Calculated properties

PBE+D3 gives the (11-20) surface of Ga2Al3P3As2 (R3m) (7.9 Å film) an ionization energy of 5.53 eV. LDA gives an ultrathin sheet of monoclinic NbSnS$_{4}$ (P2/m) (2-layer) a work function of 5.98 eV. PBE gives Sb substituting for Se ($\mathrm{Sb_{Se}}$) (site 2 of 4) in trigonal ordered Mo$_{0.5}$W$_{0.5}$Se$_{2}$ (P$\bar{3}$m1) (substituted fraction x = 1/24) (remark: doubtful: it includes the strain energy of another functional's geometry) a substitution energy of 2.20 eV. PBEsol predicts that Zr substituting for Hf in HfTiN (Cmmm) (1 in 8) has a substitution energy of 0.07 eV. PBE+D3(BJ) predicts that hexagonal MoTaS$_{2}$Se$_{2}$ (P$\bar{6}$m2) (remark: doubtful) has a density of states within about 0.4 eV of the Fermi level of 0.399 states/eV per atom. PBEsol predicts that LiGa3 (Pm-3m) has a volume of 15.9 Å³ per atom. PBEsol gives the (11-20) surface of MgSnN2 (P3m1) (5.1 Å film) an electron affinity of 4.85 eV. optB86b-vdW predicts that an orthorhombic PtNiGe$_{2}$(100) slab (Pmn2$_{1}$) (film 7.2 angstroms in thickness) has a theoretical band gap of 0.00 eV. PBEsol predicts that the (010) surface of GeSi2N4 (P21/m) (4.4 Å film) has a theoretical band gap of 0.67 eV. LDA gives monoclinic Hf$_{2}$N$_{2}$O (C2/c) (remark: doubtful: it includes the strain energy of another functional's geometry) a formation energy of -2.56 eV per atom. LDA gives orthorhombic W$_{2}$CoNi (Pmmm) a density of states within about 0.4 eV of the Fermi level of 0.749 states/eV per atom. PBEsol gives the (110) surface of rutile GeO2 (P42/mnm) (15.7 Å film) an electron affinity of 6.37 eV. r2SCAN predicts that an α-Fe(110) slab (film 5.9 angstroms in thickness) has a work function of 4.87 eV. In the lab, it shows a work function of 5 eV (single crystal, (110) face). LAK gives Sc substituting for Nb in NbMoSe3Te (P3m1) (1 in 4) (remark: doubtful: it includes the strain energy of another functional's geometry) a substitution energy of -0.76 eV. PBE predicts that zinc-blende AlAs (F$\bar{4}$3m) has a lattice constant a of 5.733 Å, a density of 3.593 g/cm³, a mean distance to the nearest neighbour of 2.482 Å and a mean distance from Al to its 4 nearest neighbours of 2.482 Å. Experimentally, AlAs (F-43m) has a = 5.66 Å (zincblende, 291 K) and a density of 3.76 g/cm³ (zincblende). PBE gives trigonal Tl$_{2}$As$_{2}$TiS$_{6}$ (P$\bar{3}$) a lattice constant a of 6.604 Å, a lattice constant c of 7.416 Å, a density of 4.736 g/cm³, a mean distance to the nearest neighbour of 2.472 Å and a shortest distance between two atoms of 2.302 Å. HSE06@PBE predicts that a sheet of SnPS3 (R-3) (1 layer) has a theoretical smallest direct gap of 2.664 eV. PET-OMat-S+D3(BJ) (machine-learned potential) predicts that a neutral vacancy on the P sublattice ($\mathrm{V_{P}}$) in cubic InP (F$\bar{4}$3m) (32-atom supercell, In-rich conditions) has a formation energy of 1.83 eV. MACE-MPA-0 (machine-learned potential) predicts that orthorhombic TiSnSe$_{4}$ (Imma) (remark: without LO-TO splitting) has a highest zone-center phonon of 245 cm⁻¹. PBE gives an ultrathin sheet of MoS$_{2}$ an electron affinity of 4.27 eV. optB88-vdW gives an ultrathin sheet of trigonal HfTe$_{2}$ (P$\bar{3}$m1) (2-layer) a density of states within about 0.2 eV of the Fermi level of 0.266 states/eV per atom. PBE predicts that Ba2Ca2LiMg3Zn4 (Pm) has a density of states within about 0.4 eV of the Fermi level of 0.650 states/eV per atom and an energy of mixing from BaCaMg2Zn2 and BaCaLi2Zn2 in the Amm2 structure of 0.512 meV/atom. PBE predicts that a neutral Ge vacancy in beta-Ge3N4 (P63/m) (28-atom cell) has a net spin moment of the cell of 4.001 μB and a largest spin moment on one atom of 0.645 μB. MACE-MPA-0 (machine-learned potential) predicts that tetragonal ordered Si$_{2.5}$Ge$_{1.5}$C (I$\bar{4}$m2) (remark: doubtful: it relaxed to a cell whose proportions differ from the given one's by over 8%) has a formation energy of 0.20 eV per atom.